Calculated properties

When Mn2Ge (space group P63/mmc) (spins ferromagnetic) is calculated with r2SCAN, the density of states within about 0.4 eV of the Fermi energy is 0.538 states/eV per atom, the spin polarization near the Fermi level is -11.11 % and the maximum site-projected spin moment is 2.999 μ_B.